DFT results

When AlH(CH3)2(ad) → Al(CH3)2(ad) + H(ad) on Al/Co-terminated CoAl(110) precovered with CH3 at 6.6 × 10¹⁴ cm⁻² (cell cross-section 0.91 nm^2) is calculated with r2SCAN+rVV10//rev-vdW-DF2 (remark: the same calculation in rev-vdW-DF2 missed its lab check on clean surfaces' barriers; the layer rearranges into a higher form than its reference, and a lower one may exist; the slab's lower magnetic state isn't used), the activation barrier from the adsorbed reactant is 0.26 eV.
When the reaction Mo((CH3)3CN)2(N(CH3)2)2* → Mo((CH3)3CN)(N(CH3)2)2* + (CH3)3CN* on Si-terminated tetragonal MoSi2(112) precovered with 2.4 N(CH3)2 per nm² (cell cross-section 1.65 nm^2) is calculated with optB88-vdW//rev-vdW-DF2 (remark: the same calculation in rev-vdW-DF2 missed its lab check on clean surfaces' barriers; the surface itself rearranges; the layer rearranges into a higher form than its reference, and a lower one may exist), the activation barrier from the adsorbed reactant is 1.97 eV and the energy of the transition state relative to the gas-phase reactant is -0.50 eV.
When the reaction SiCl4* → SiCl3* + Cl* on Si-terminated Mo3Si(110) precovered with 5.9 Si per nm² (1.35 nm² cell) is calculated with rev-vdW-DF2 (remark: this method missed its lab check on clean surfaces' barriers), the activation barrier from the adsorbed reactant is 1.10 eV, the reverse activation barrier from the separately adsorbed products is 1.15 eV and the energy of the transition state relative to the gas-phase reactant is 0.68 eV.
We ran RPBE//rev-vdW-DF2 on MoOCl3* dissociation to MoCl3* + O* on Cl/Mo(110) with 8.0 Cl atoms/nm² (cell cross-section 1.12 nm^2) (remark: the layer rearranges into a higher form than its reference, and a lower one may exist; the reactant is unbound in this method, so this means little) and found that its activation barrier from the adsorbed reactant is 0.73 eV.
We ran RPBE//rev-vdW-DF2 on the reaction Cu(CF2C(O)CHC(CF3)O)(cod)* → Cu(cod)* + CF2C(O)CHC(CF3)O* on Al/Cu-terminated η2-CuAl(001) (axes b < c < a) (cod: 1,5-cyclooctadiene) (remark: the top lies below the separated reactants or products) and found that its activation barrier from the adsorbed reactant is -0.12 eV.
We ran r2SCAN+rVV10//rev-vdW-DF2 on *HCN → *CH + *N over Pt(111) (remark: the same calculation in rev-vdW-DF2 missed its lab check) and found that its activation barrier from the adsorbed reactant is 1.33 eV and its energy of the transition state relative to the gas-phase reactant is -0.03 eV.
We ran rev-vdW-DF2 on RhCl(PF3)2* dissociation to Rh(PF3)2* + Cl* on O/Rh(111) with 5.1 O atoms/nm² (cell cross-section 1.57 nm^2) (remark: this method missed its lab check on clean surfaces' barriers; the barrier may be too high, as the path starts above the reactants' lowest state) and found that its activation barrier from the adsorbed reactant is 0.43 eV, its energy of the transition state relative to the gas-phase reactant is -2.23 eV and its energy of the transition state less that on the clean surface, both relative to the gas is 1.02 eV.
When the reaction Ru(dmbd)(CO)3* → Ru(dmbd)(CO)2* + CO* on Al-terminated RuAl(100) precovered with 14.9 Al per nm² (1.61 nm² cell, dmbd: 2,3-dimethylbutadiene) is calculated with RPBE//rev-vdW-DF2 (remark: the surface itself rearranges; an adsorbed state may be short-lived; the saddle has no imaginary mode on a rigid slab; the layer is metastable; the saddle is mainly another motion than the bond's breaking; the reactant is unbound in this method, so this means little), the activation barrier from the adsorbed reactant is 0.54 eV.
When the Al(CH3)Br–Cl bond-breaking step Al(CH3)BrCl* → Al(CH3)Br* + Cl* on Al-terminated D023-ZrAl3(110) is calculated with r2SCAN+rVV10//rev-vdW-DF2 (remark: the same calculation in rev-vdW-DF2 missed its lab check), the activation barrier from the adsorbed reactant is 0.16 eV and the energy of the transition state relative to the gas-phase reactant is -1.93 eV.
We ran rev-vdW-DF2 on the reaction CH3CH2CHC* → CH3CHCHC* + H* on Al/Cu-terminated θ-CuAl2(101) (remark: this method missed its lab check) and found that its activation barrier from the adsorbed reactant is 1.16 eV.
When the reaction SiH2I2* → SiHI2* + H* on Si-terminated PtSi(011) (axes b < a < c) precovered with 3.8 CH2CHCH2 per nm² (cell cross-section 1.58 nm^2) is calculated with r2SCAN+rVV10//rev-vdW-DF2 (remark: the same calculation in rev-vdW-DF2 missed its lab check on clean surfaces' barriers; the barrier may be too high, as the path starts above the reactants' lowest state; the layer rearranges into a higher form than its reference, and a lower one may exist), the activation barrier from the adsorbed reactant is 1.13 eV, the reverse activation barrier from the separately adsorbed products is 1.73 eV and the energy of the transition state relative to the gas-phase reactant is 0.55 eV.
When the reaction NH* → H* + N* on Al-terminated NiAl(100) is calculated with rev-vdW-DF2 (remark: this method missed its lab check), the activation barrier from the adsorbed reactant is 1.59 eV.
We ran optB88-vdW//rev-vdW-DF2 on the reaction Hf(HCl)(NH2)Cp2Cl* → Hf(NH2)Cp2Cl* + HCl* on Hf/N-terminated HfN(100) (remark: the same calculation in rev-vdW-DF2 missed its lab check; an adsorbate's ring lies on the surface, and has nearly left its metal; only an estimate, as no saddle converged; a reactant or product has no intact minimum; further bonds break past the saddle) and found that its activation barrier from the adsorbed reactant is 0.04 eV.
When HCOOH* → HCOO* + H* on acac-precovered Ir(111) (1.9 acac/nm²) (1.61 nm² cell, acac: acetylacetonate) is calculated with r2SCAN+rVV10//rev-vdW-DF2 (remark: the same calculation in rev-vdW-DF2 missed its lab check on clean surfaces' barriers), the activation barrier from the adsorbed reactant is 0.43 eV and the reverse activation barrier from the separately adsorbed products is 1.26 eV.
When the reaction SiH3Cl* → SiH3* + Cl* on Si-terminated CoSi2(111) precovered with 2.7 Me-amd per nm² (1.49 nm² cell, Me-amd: N,N'-dimethylacetamidinate) is calculated with RPBE//rev-vdW-DF2 (remark: the layer has a lower arrangement that the search missed; the saddle is mainly another motion than the bond's breaking; the reactant is unbound in this method, so this means little), the activation barrier from the adsorbed reactant is 1.27 eV.
We ran RPBE//rev-vdW-DF2 on the dissociation of adsorbed SiCl2 to adsorbed SiCl and Cl on Sc/Si-terminated ScSi(010) (unit cell with c < a < b) (remark: the saddle is mainly another motion than the bond's breaking; the top lies below the separated reactants or products) and found that its activation barrier from the adsorbed reactant is -0.01 eV and its energy of the transition state relative to the gas-phase reactant is -2.39 eV.
When [CH3][N]1[Si]2[N]([CH3])[C]12[CH3](ads) → cyclo[C(CH3)N(CH3)SiN(CH3)](ads) on Ru(10-11) is calculated with rev-vdW-DF2 (remark: this method missed its lab check; a bond is so stretched that an adsorbate may be little more than its pieces; further bonds break past the saddle), the activation barrier from the adsorbed reactant is 0.17 eV.
We ran r2SCAN+rVV10//rev-vdW-DF2 on the dissociation of adsorbed SiCl3N(CH3)2 into adsorbed N(CH3)2 and SiCl3 on Si-terminated ZrSi2(021) (lattice parameters c < a < b) (remark: the same calculation in rev-vdW-DF2 missed its lab check; a lower path, on which other bonds change too, may exist; only an estimate, as no saddle converged) and found that its activation barrier from the adsorbed reactant is 1.50 eV and its energy of the transition state relative to the gas-phase reactant is 0.80 eV.
When elementary dissociation Al(CH3CH(CH2)CH3)3* → Al(CH3CH(CH2)CH3)2* + CH3CH(CH2)CH3* on Ni2Al3(10-11) terminated by Al is calculated with optB88-vdW//rev-vdW-DF2 (remark: the same calculation in rev-vdW-DF2 missed its lab check), the activation barrier from the adsorbed reactant is 0.03 eV and the energy of the transition state relative to the gas-phase reactant is -1.54 eV.
When the reaction SiH2I2* → SiH2I* + I* on Co/Si-terminated CoSi(100) precovered with 3.4 CH2CHCH2 per nm² (1.17 nm² cell) is calculated with optB88-vdW//rev-vdW-DF2 (remark: the same calculation in rev-vdW-DF2 missed its lab check on clean surfaces' barriers; the layer rearranges into a higher form than its reference, and a lower one may exist; it may split as it lands; the barrier may be too high, as the path starts above the reactants' lowest state), the activation barrier from the adsorbed reactant is 0.67 eV.
We ran r2SCAN+rVV10//rev-vdW-DF2 on SiH3N(CH3)2* dissociation into SiH2N(CH3)2* and H* on Si-terminated NiSi2(111) with 8.7 preadsorbed Cl atoms per nm² (cell cross-section 1.15 nm^2) (remark: the same calculation in rev-vdW-DF2 missed its lab check on clean surfaces' barriers; the surface itself rearranges; the layer rearranges into a higher form than its reference, and a lower one may exist) and found that its activation barrier from the adsorbed reactant is 1.38 eV and its energy of the transition state relative to the gas-phase reactant is 1.00 eV.
When the reaction AlCl3* → AlCl2* + Cl* on Al-terminated γ-TiAl(110) precovered with 6.6 I per nm² (cell cross-section 1.37 nm^2) is calculated with rev-vdW-DF2 (remark: this method missed its lab check on clean surfaces' barriers; the surface itself rearranges; the barrier may be far too high, as the path may not begin at the reactant's lowest pose; may include a further rebuilding of the surface), the activation barrier from the adsorbed reactant is 0.87 eV.